Simulation summary

reaction Zn(C2H5)(acac)* → Zn(acac)* + C2H5* on Cu(111), acac: acetylacetonate by harmonic transition-state theory on RPBE//rev-vdW-DF2 (remark: the reactant is unbound in this method, so this means little) → log10 of the forward rate constant in s⁻¹ (200 °C) 13.0, log10 of the forward rate constant in s⁻¹ (300 °C) 13.0, log10 of the forward rate constant in s⁻¹ (400 °C) 13.0
elementary step SiCl$_3$N(C(CH$_3$)(NCH$_3$))(CH$_3$)* → SiCl$_2$N(C(CH$_3$)(NCH$_3$))(CH$_3$)* + Cl* on the nickel-terminated (100) surface of δ-Ni$_2$Si (lattice parameters b < a < c) by harmonic transition-state theory on RPBE//rev-vdW-DF2 (remark: a lower, chelated state may have been missed; DFT didn't follow the whole path; the reactant is unbound in this method, so this means little) → log10 of the forward rate constant in s⁻¹ (200 °C) 3.8, log10 of the forward rate constant in s⁻¹ (300 °C) 5.1, log10 of the forward rate constant in s⁻¹ (400 °C) 6.1
dissociation of adsorbed CH$_2$CH into CH$_2$C* and H* on Si-terminated t-MoSi$_2$(112) (tetragonal) by harmonic transition-state theory on rev-vdW-DF2 (remark: this method missed its lab check on barriers; the surface itself rearranges) → log10 of the forward rate constant in s⁻¹ (200 °C) 2.5, log10 of the forward rate constant in s⁻¹ (300 °C) 4.1, log10 of the forward rate constant in s⁻¹ (400 °C) 5.2, log10 of the backward rate constant in s⁻¹ (300 °C, per site at unit coverages) 2.5
reaction CH* → C* + H* on Si-terminated HfSi(210) (axes b < c < a) by harmonic transition-state theory on RPBE//rev-vdW-DF2 → log10 of the forward rate constant in s⁻¹ (200 °C) -4.7, log10 of the forward rate constant in s⁻¹ (300 °C) -1.6, log10 of the forward rate constant in s⁻¹ (400 °C) 0.6
the reaction Al(CH3)3Br* + TiBr3* → Al(CH3)2Br* + Ti(CH3)Br3* on Al-terminated γ-TiAl(110) by harmonic transition-state theory on r2SCAN+rVV10//rev-vdW-DF2 (remark: the same calculation in rev-vdW-DF2 missed its lab check on barriers; the energy of spin polarization is rev-vdW-DF2's; the barrier may be too low, as DFT didn't follow the whole path; only an estimate, as no saddle converged; the slab's lower magnetic state isn't used) → log10 of the forward rate constant in s⁻¹ (200 °C, per site at unit coverages) 10.9, log10 of the forward rate constant in s⁻¹ (300 °C, per site at unit coverages) 10.9, log10 of the forward rate constant in s⁻¹ (400 °C, per site at unit coverages) 11.0
elementary step cyclo[C(CH$_2$)CHCHCHCH]* → cyclo[C(CH)CHCHCHCH]* + H* on the Ir(111) surface by harmonic transition-state theory on RPBE//rev-vdW-DF2 → log10 of the forward rate constant in s⁻¹ (200 °C) 1.7, log10 of the forward rate constant in s⁻¹ (300 °C) 3.7, log10 of the forward rate constant in s⁻¹ (400 °C) 5.1, log10 of the backward rate constant in s⁻¹ (300 °C, per site at unit coverages) 8.5, log10 of the reaction probability per collision from the gas (300 °C) 0.0
AlH(CH$_3$)$_2$Cl* + TaCl$_4$* → Al(CH$_3$)$_2$Cl* + TaHCl$_4$* step on the (110) surface of Al$_3$Ta with Al termination by harmonic transition-state theory on optB88-vdW//rev-vdW-DF2 (remark: the same calculation in rev-vdW-DF2 missed its lab check on barriers; the program warned about an electronic state; the barrier may be too low, as DFT didn't follow the whole path; a much lower path may exist) → log10 of the forward rate constant in s⁻¹ (200 °C, per site at unit coverages) -3.7, log10 of the forward rate constant in s⁻¹ (300 °C, per site at unit coverages) -0.9, log10 of the forward rate constant in s⁻¹ (400 °C, per site at unit coverages) 1.0
the reaction CH3C* → CH2C* + H* on Si-terminated CoSi2(111) by harmonic transition-state theory on RPBE//rev-vdW-DF2 → log10 of the forward rate constant in s⁻¹ (200 °C) 3.0, log10 of the forward rate constant in s⁻¹ (300 °C) 4.6, log10 of the forward rate constant in s⁻¹ (400 °C) 5.8, log10 of the backward rate constant in s⁻¹ (300 °C, per site at unit coverages) 4.7